Simulation summary

Formula  Symmetry  Theory  Reflectance (450 nm) [%]  Reflectance (550 nm) [%]  Reflectance (633 nm) [%]  Reflectance (650 nm) [%]
PdZn8  I4/mmm  r2SCAN meta-GGA  73  76  77  78
Zr2TaMn  P4mm  r2SCAN meta-GGA  57  57  59  59
Zr2NiZn16  R3m, #160  r2SCAN meta-GGA  51  49  54  54
Zr5Ga  Cmmm, #65  r2SCAN meta-GGA  54  57  61  62